Computed values

* AlPoCl (space group Pnnm): r²SCAN shifted to the HSE06 gap + SOC index of refraction along a at a wavelength of 589 nm 2.57, index of refraction along b at a wavelength of 589 nm 2.37, refractive index at 589 nm for light polarized along c 2.96
* TaNbPt (space group Fmm2): DFT (r2SCAN) magnitude of the Nb quadrupole coupling constant 29.4 MHz, max. NQR freq. (Nb) 4.73 MHz